First-principles data

otherwise H-covered Si(001) with a (2×1) reconstruction, reaction SiH3Cl(g) → SiH2Cl* + H* (dissociative adsorption) at the two atoms of one dimer (bare Si and bare Si), 2.36 nm² cell / HSE06-D3(BJ)//r2SCAN+rVV10 with a ωB97M-V cluster correction (remark: not checked against measurements) / adsorption energy before reaction (negative if bound): -0.46 eV / reaction energy (from the separated reactants to the product): -2.48 eV
amorphous SiO2 surface bearing 4.1 OH per square nanometre, etch step (*O)2SiF2 + HF(g) → (*O)SiF3 + *OH (HF breaking the Si-O back bond; once the site has reacted with 1 HF), at a site where one Si atom starts bonded to F at 1.57, F at 1.57, O at 1.61, O at 1.61 Å, 1.45 nm² cell / RPBE//r2SCAN+rVV10 (remark: not checked against measurements; one patch of a glass that a learned potential made; one site of one small amorphous model; the surface is metastable, as it has a lower form) / adsorption energy before reaction (negative if bound): -0.33 eV / reaction energy (from the separated reactants to the product): -0.37 eV / reaction energy (from the separated reactants to the product, at the best site found): -0.44 eV